Computed values

Crystal & Symmetry & System & Functional & Remark & Substitution energy [eV] \\
\hline
rhombohedral Ti3La4O12 & R-3, #148 & In atom occupying a Ti lattice site (InTi) (site 2 of 2), 1 in 6 & r2SCAN+D3(BJ) & - & 7.46 \\
CrB-type niobium monoboride & Cmcm, #63 & Al atom occupying a B lattice site (AlB), 1 in 14 & r2SCAN+SOC & doubtful: it includes the strain energy of another functional's geometry & 2.60 \\
LaRhSb2 & C2/m & Ni substituting for Rh, 1 in 8 & DFT-PBEsol & - & 0.27 \\
Co3AsO8 & R-3m & Bi substituting for As, 1 in 4 & DFT-PBEsol & - & 2.04 \\
hexagonal ordered RhZn2Ge0.5Si0.5 & P-6m2, #187 & Au atom occupying a Rh lattice site (AuRh) (next to 3 Ge and 8 Zn), 1 in 8 & TM & doubtful: it includes the strain energy of another functional's geometry & 1.52 \\
monoclinic ordered Ga0.5Al0.5As0.875Sb0.125 & Cm, #8 & Si atom occupying an Al lattice site (SiAl) (site 4 of 4), 1 in 8 & TM & doubtful: it includes the strain energy of another functional's geometry & 1.57 \\
cubic Zn4MoZr & F-43m, #216 & Mn atom occupying a Mo lattice site (MnMo), 1 in 4 & DFT-r2SCAN & - & -0.25 \\
V4CP2N & P-3m1 & O substituting for N, 1 in 4 & DFT-r2SCAN & - & -0.89 \\